formula	symmetry	system	functional	E_vac − E_F [eV]
HfFeP(100)	Pnma	6.2 Å thick film	r²SCAN	4.7
La5CoAu2(100)	Pbam	13.5 Å thick film	HISS	2.6